H atom transfer from adsorbed CH3C to the Si-terminated CoSi2(111) surface, leaving CH2C* / rev-vdW-DF2 (remark: this method missed its lab check) / activation barrier from the adsorbed reactant 0.91 eV
surface reaction CH3CH(CH3)NC(CH3)O_ads → CH3C(CH3)NC(CH3)O_ads + H_ads on single-crystal Cu(111) / optB88-vdW//rev-vdW-DF2 (remark: the same calculation in rev-vdW-DF2 missed its lab check) / activation barrier from the adsorbed reactant 1.36 eV
reaction W((CH3)3CN)2(CH3NCH2)(N(CH3)2)* → W((CH3)3CN)2(N(CH3)2)* + CH3NCH2* on Si-terminated tetragonal WSi2(112) / rev-vdW-DF2 (remark: this method missed its lab check; the barrier may be too low, as DFT didn't follow the whole path) / activation barrier from the adsorbed reactant 0.46 eV
dissociation of adsorbed Mo(NH)F3 into adsorbed MoNF3 and H on Mo/N-terminated β-Mo2N(001) / RPBE//rev-vdW-DF2 / activation barrier from the adsorbed reactant 1.08 eV
O-precovered Mo(110) (10.7 × 10¹⁴ O cm⁻²): N2* → 2 N*, 1.12 nm² cell / r²SCAN+rVV10//rev-vdW-DF2 (remark: the same calculation in rev-vdW-DF2 missed its lab check on clean surfaces' barriers; the layer has a lower arrangement that the search missed; the barrier may be far too high, as the path may not begin at the reactant's lowest pose; the layer rearranges into a higher form than its reference, and a lower one may exist) / activation barrier from the adsorbed reactant 1.19 eV / energy of the transition state relative to the gas-phase reactant 0.47 eV / energy of the transition state less that on the clean surface, both relative to the gas 1.58 eV
the reaction (CH3)3CNH* → (CH3)3CN* + H* on Al-terminated Al3Ta(110) / optB88-vdW//rev-vdW-DF2 (remark: the same calculation in rev-vdW-DF2 missed its lab check) / activation barrier from the adsorbed reactant 1.25 eV
the reaction CH2OH* → HCHO* + H* on N/Ti-terminated TiN(100) / RPBE//rev-vdW-DF2 / activation barrier from the adsorbed reactant 0.73 eV
CCHCHCO* fragmentation step giving CHCHC* + CO* on an Ni(111) slab / rev-vdW-DF2 (remark: this method missed its lab check) / activation barrier from the adsorbed reactant 0.52 eV
the reaction CpH* → (Cp)* + H* on Si-terminated IrSi(011) (axes b < a < c) / optB88-vdW//rev-vdW-DF2 (remark: the same calculation in rev-vdW-DF2 missed its lab check) / activation barrier from the adsorbed reactant 1.05 eV / energy of the transition state relative to the gas-phase reactant -0.68 eV
the reaction CH3C* → CH2C* + H* on Al/Ni-terminated NiAl(110) / RPBE//rev-vdW-DF2 / activation barrier from the adsorbed reactant 1.00 eV
reaction Ni(dmap)* → Ni(CH3N(CH3)CH2C(CH3)O)* + H* on Ni-terminated δ-Ni2Si(100) (axes b < a < c), dmap: 1-dimethylamino-2-propoxide / RPBE//rev-vdW-DF2 / activation barrier from the adsorbed reactant 0.84 eV
the reaction CH2NH2* → CHNH2* + H* on Si-terminated TiSi(210) (axes b < c < a) / optB88-vdW//rev-vdW-DF2 (remark: the same calculation in rev-vdW-DF2 missed its lab check) / activation barrier from the adsorbed reactant 0.86 eV
the reaction Ru(hfac)(CO)2* → Ru(CO)2* + hfac* on Ru(0001), hfac: hexafluoroacetylacetonate / optB88-vdW//rev-vdW-DF2 (remark: the same calculation in rev-vdW-DF2 missed its lab check; the saddle has no imaginary mode on a rigid slab; the barrier may be too low, as DFT didn't follow the whole path) / activation barrier from the adsorbed reactant 0.68 eV
cleavage of adsorbed CH2C into CH2* and C* at the γ-TiAl(110) surface terminated by Al atoms / optB88-vdW//rev-vdW-DF2 (remark: the same calculation in rev-vdW-DF2 missed its lab check) / activation barrier from the adsorbed reactant 1.32 eV
SiH2Br2(ads) → SiHBr2(ads) + H(ads) on hexagonal MoSi2(10-11) (Si termination) / r²SCAN+rVV10//rev-vdW-DF2 (remark: the same calculation in rev-vdW-DF2 missed its lab check; the saddle is mainly another motion than the bond's breaking; further bonds break past the saddle) / activation barrier from the adsorbed reactant 0.24 eV / energy of the transition state relative to the gas-phase reactant -0.25 eV
the reaction CH3NCCH2* → CH3NCCH* + H* on Al-terminated RuAl(100) / r²SCAN+rVV10//rev-vdW-DF2 (remark: the same calculation in rev-vdW-DF2 missed its lab check) / activation barrier from the adsorbed reactant 1.38 eV / energy of the transition state relative to the gas-phase reactant -1.10 eV
SiF4* dissociation to SiF3* + F* on Si-terminated PtSi(011) (cell axes ordered b < a < c) / optB88-vdW//rev-vdW-DF2 (remark: the same calculation in rev-vdW-DF2 missed its lab check) / activation barrier from the adsorbed reactant 0.84 eV / energy of the transition state relative to the gas-phase reactant 0.54 eV
surface reaction CH3CH(CH)NC(CH3)O_ads → CH3CH(C)NC(CH3)O_ads + H_ads on single-crystal Co(0001) / optB88-vdW//rev-vdW-DF2 (remark: the same calculation in rev-vdW-DF2 missed its lab check) / activation barrier from the adsorbed reactant 0.45 eV
elementary step CH3CH2OH* → CH2CH2OH* + H* on CO-covered Rh(111) with 9.9 preadsorbed CO per nm², 1.01 nm² cell / optB88-vdW//rev-vdW-DF2 (remark: the same calculation in rev-vdW-DF2 missed its lab check on clean surfaces' barriers) / activation barrier from the adsorbed reactant 1.17 eV / reverse activation barrier from the separately adsorbed products 0.48 eV / energy of the transition state less that on the clean surface, both relative to the gas 0.39 eV
the reaction Al(N(CH3)2)2(acac)* → Al(N(CH3)2)(acac)* + N(CH3)2* on Al/Rh-terminated RhAl(110), acac: acetylacetonate / RPBE//rev-vdW-DF2 (remark: the reactant is unbound in this method, so this means little; the top lies below the separated reactants or products) / activation barrier from the adsorbed reactant -0.51 eV
bond-breaking step that turns adsorbed HCN into adsorbed CN plus hydrogen adatom on Al/Sc-terminated Al3Sc(111) / optB88-vdW//rev-vdW-DF2 (remark: the same calculation in rev-vdW-DF2 missed its lab check) / activation barrier from the adsorbed reactant 1.11 eV / energy of the transition state relative to the gas-phase reactant -0.69 eV
the reaction IrI* → Ir* + I* on Ir(111) / RPBE//rev-vdW-DF2 / activation barrier from the adsorbed reactant 0.80 eV
the reaction SiCl2SiCl3* → SiCl3* + SiCl2* on Ni/Si-terminated NiSi(111) / r²SCAN+rVV10//rev-vdW-DF2 (remark: the same calculation in rev-vdW-DF2 missed its lab check; an earlier saddle may be higher) / activation barrier from the adsorbed reactant 0.38 eV
F atom transfer from adsorbed SiF3 to the Si-terminated NbSi2(10-12) surface, leaving SiF2* / r²SCAN+rVV10//rev-vdW-DF2 (remark: the same calculation in rev-vdW-DF2 missed its lab check; the top lies below the separated reactants or products) / activation barrier from the adsorbed reactant 0.21 eV
reaction Si2* → 2 Si* on Si-terminated C54-TiSi2(111) / r²SCAN+rVV10//rev-vdW-DF2 (remark: the same calculation in rev-vdW-DF2 missed its lab check; the saddle has no imaginary mode on a rigid slab; the surface itself rearranges) / activation barrier from the adsorbed reactant 0.63 eV
formation of NH2* and an adsorbed nitrogen atom from NH2N* on nitrogen-terminated ε-TaN(10-11) / rev-vdW-DF2 (remark: this method missed its lab check) / activation barrier from the adsorbed reactant 0.40 eV
cleavage of the Al–CH3CH(CH2)CH3 bond in adsorbed Al(CH3CH(CH2)CH3)Cl2, yielding AlCl2* + CH3CH(CH2)CH3*, on Al/Ir-terminated IrAl(110) / rev-vdW-DF2 (remark: this method missed its lab check; an earlier saddle may be higher) / activation barrier from the adsorbed reactant 0.09 eV / energy of the transition state relative to the gas-phase reactant -2.08 eV
elementary step *SiHOCH(CH2N(CH3)2)(CH3) → *SiOCH(CH2N(CH3)2)(CH3) + *H over NiSi2(111) (Si-terminated) / rev-vdW-DF2 (remark: this method missed its lab check) / activation barrier from the adsorbed reactant 0.28 eV
bond-breaking step that turns adsorbed CNH into adsorbed CN plus hydrogen adatom on Si/Ti-terminated Ti5Si3(0001) / r²SCAN+rVV10//rev-vdW-DF2 (remark: the same calculation in rev-vdW-DF2 missed its lab check; run without spin, with rev-vdW-DF2's change with spin added; the program warned about an electronic state) / activation barrier from the adsorbed reactant 1.04 eV
CH3N(CH2)CH3* fragmentation step giving N(CH3)2* + CH2* on a θ-CuAl2(001) slab terminated by Al / optB88-vdW//rev-vdW-DF2 (remark: the same calculation in rev-vdW-DF2 missed its lab check) / activation barrier from the adsorbed reactant 1.03 eV
the reaction SiClF* → SiF* + Cl* on Si-terminated Mo3Si(110) / optB88-vdW//rev-vdW-DF2 (remark: the same calculation in rev-vdW-DF2 missed its lab check) / activation barrier from the adsorbed reactant 0.46 eV
the reaction AlCl4* → AlCl3* + Cl* on Al/Co-terminated CoAl(110) / optB88-vdW//rev-vdW-DF2 (remark: the same calculation in rev-vdW-DF2 missed its lab check; a bond is so stretched that an adsorbate may be little more than its pieces; the barrier may be too low, as DFT didn't follow the whole path) / activation barrier from the adsorbed reactant 0.35 eV